With rVV10, we obtain for TiPt2S2Se4 (Cm, No. 8) an average volume per atom of 21.5 Å3/atom.

With PBEsol, we obtain for Pt2CuAl (I4/mmm, No. 139) a heat of formation of -0.71 eV/atom.

Calculations on Rb2H4SeSI2 (Pmm2, No. 25) with PBEsol yield a one-third of the trace of the high-frequency dielectric tensor of 2.943 and a static refractive index n(0) averaged over directions of 1.715.

Calculations on Ag2MgSiO4 (I-42m, No. 121) with SevenNet-0 (machine-learned potential) yield an average volume per atom of 13.4 Å3/atom.